Computed values

C40 NbSi2(0001), slab thickness = 11.0 Å by MACE-MPA-0 (machine-learned potential) => specific surface energy 1.97 J m⁻²
ordered GaP0.5Sb0.5, (11-20)-cut slab, approximately 8 Å thick by DFT-PBEsol => E_vac − E_VBM 4.90 eV
IrO2 in P42/mnm by DFT-PBE => lattice parameter a 4.529 Å, lattice constant c 3.180 Å, mass per unit volume 11.42 g cm⁻³, average distance from each atom to its closest neighbor 1.976 Å, shortest nearest-neighbor distance 1.976 Å [lab value: a = 4.49, c = 3.14 Å (rutile), density = 11.7 g/cm³]
ordered WS1.5Se0.5 in #156, neutral sulfur vacancy (site 2 of 3), 24-site supercell by DFT-PBE => computed widest DOS gap near the Fermi level E_F 0.613 eV, computed energy gap between occupied and unoccupied states 0.613 eV
ordered In0.5Al0.5As0.5Sb0.5 in #160 by PBE+D3(BJ) (remark: doubtful) => average DOS within approximately ±0.2 eV of the Fermi level 0.034 states/eV per atom
AuPtTi2 in #123, neutral hydrogen at an interstitial site, 32-site supercell by DFT (LDA) => average DOS within approximately ±0.4 eV of the Fermi level 1.063 states/eV per atom
Al3As2P in #36 by DFT-PBE (remark: doubtful) => CBM effective mass 0.32 m_0
Ga2Cd3GeO8 in #8 by PBE+D3(BJ) (remark: doubtful) => direction-averaged hole mass m_h (harmonic mean) 3.179 m_0
ordered Mg0.5Zn0.5Se, (11-20)-cut slab, about 8 Å thick, with oxygen in place of the outermost selenium by HSE06@PBE => E_vac − E_VBM 6.37 eV
Ti2NP in R-3m, Se substituting for P, 25% Se by DFT-PBE (remark: doubtful: the average over energy may be far from the value at the Fermi level itself, and can even change the other way) => average DOS within approximately ±0.4 eV of the Fermi level 0.463 states/eV per atom
half-Heusler SnAuSc(110), slab thickness = 9.1 Å by DFT-PBEsol => average distance from each atom to its closest neighbor 2.730 Å, height difference between the highest and lowest nuclei in the film 7.265 Å, shortest nearest-neighbor distance 2.653 Å
Sn3S4Se2 in #164 by DFT-HSE06 => computed widest DOS gap near the Fermi level E_F 1.180 eV, computed energy gap between occupied and unoccupied states 1.180 eV